formula & space group & theory & result & experiment \\
\hline
ordered Ga₀.₅Al₀.₅Sb & P4̄m2 & PBE & elastic constant C33 74.54 GPa; elastic constant C44 36.85 GPa & - \\
wurtzite cadmium telluride & - & LDA & elastic constant C33 77.22 GPa; elastic constant C44 12.40 GPa; Poisson's ratio (Hill average) 0.352; longitudinal speed of sound in a polycrystal 3.302 km/s; transverse speed of sound in a polycrystal 1.579 km/s; elastic Debye temperature 163.8 K & CdTe (F-43m): Debye temperature 162.7 K (single crystal, from elastic constants); CdTe (zincblende, F-43m): Poisson's ratio 0.41, longitudinal speed of sound 3.4 km/s (300 K), transverse speed of sound 1.7 km/s (300 K) \\